DFT results

Task: estimate the r²SCAN+rVV10 shifted to the HSE06 gap result for B1 CaTe.
Answer: absorption coefficient at 589 nm from direct transitions 0.00 per μm and photovoltaic efficiency limit of a 0.5 μm film from direct optical transitions 0.7 %

Task: estimate the r2SCAN result for WPt4 (I4/m).
Answer: single-crystal elastic constant C16 -36.2 GPa

Q: What does r²SCAN+rVV10 give for Ca6Sb3As (P2_1/c)?
A: The formation energy per atom is -1.19 eV atom⁻¹.

Q: What does r²SCAN+rVV10 give for Cu2AlGeTe4 (I-42m)?
A: The width of the hyperbolic region is 0.36 eV and the absorptive part ε_2 of the interband dielectric function averaged from 800 to 2500 nm is 3.6.